Computed values

When orthorhombic Sc<sub>2</sub>Se<sub>3</sub> (scandium(III) selenide) (Pnma, No. 62) is calculated with AM05 (remark: doubtful: the gap is so narrow that the bands may be crossed or inverted), the computed smallest direct gap is 0.075 eV. When Sc2Se3 (Fddd) is measured, the band gap is 2.13 eV.
When cubic Pt1 Si1 Ti1 (F-43m, No. 216) (at 3 GPa) is calculated with r2SCAN, the computed smallest direct gap is 2.100 eV.
When rhombohedral lanthanum aluminate (R-3c, No. 167) is calculated with HSE06, the computed smallest direct gap is 5.400 eV. Experiment gives it a band gap of 5.6 eV (perovskite).
When Rb2FCl (R-3m) is calculated with HSE06, the computed smallest direct gap is 6.215 eV.